PET-MAD-S 1.6 (machine-learned potential) gives NaLiHfF6 in P312, trigonal a lowest Γ-point phonon frequency excluding acoustic modes (imaginary reported as negative) of 109.7 cm⁻¹.
MACE-MPA-0 (machine-learned potential) predicts that Hf4AgC2S in P-6m2, hexagonal has a lowest Γ-point phonon frequency excluding acoustic modes (imaginary reported as negative) of 50.40 cm⁻¹.
PET-MAD-S 1.6 (machine-learned potential) gives Co4ZrTaSi4 in Cmmm, orthorhombic (+0.8% biaxial strain parallel to (001)) a lowest Γ-point phonon frequency excluding acoustic modes (imaginary reported as negative) of 76.94 cm⁻¹.
r2SCAN predicts that In5GaAl2O12 in P1, triclinic (+3% biaxial strain parallel to (100)) has a lowest Γ-point phonon frequency excluding acoustic modes (imaginary reported as negative) of 102.0 cm⁻¹, an average high-frequency dielectric constant of 4.037 and a n_avg (long-wavelength limit, mean over directions) of 2.009.